DFT results

[PBEsol] Y3RuNi2 [P4/mmm]: volume = 18.7 Å³/atom
[LDA (VWN)] Zn3Pd2Ti [P4mm]: net magnetic moment = 0.08 μB/atom
[PBEsol] InZr3 [Pm-3n]: formation energy = -0.28 eV/atom
[PBEsol] PtCo3N [Pm-3m], ε_biax = +1% in the (001) plane: computed band gap = 0.00 eV
[HSE06] orthorhombic gadolinium scandium oxide, uniaxial strain ∥ [001]: -2%: net magnetic moment = 1.40 μB/atom
[revTPSS] titanium orthosilicate (TiSiO4) [Cmmm]: mean electron effective mass = 0.84 m_e
[SevenNet-l3i5 (machine-learned potential)] Ga2Cd3MgCa6 [I4mm]: formation energy = -0.34 eV/atom
[r2SCAN+D3(BJ)] NbTaSrCa3O9 [P3m1]: mean electronic relative permittivity = 3.632, long-wavelength refractive index (mean over directions) = 1.906, birefringence (extraordinary less ordinary index) = -0.142
[PBEsol] ScIrCu6 [Fm-3m]: computed band gap = 0.00 eV
[PBEsol] Al2SrTeSe3 [Aem2]: density = 4.367 g/cm³, mean distance to the nearest neighbour = 2.556 Å, lattice constant a = 6.295 Å, lattice constant b = 10.99 Å, lattice constant c = 11.12 Å, mean distance from Te to its 2 nearest neighbours = 2.617 Å
[RPA@r2SCAN] La2H2Te2SeS [Pm] (remark: doubtful: it includes the strain energy of another functional's geometry): formation energy = -1.16 eV/atom
[HSE06] Al4AsBi3 [R3m]: formation energy = -0.13 eV/atom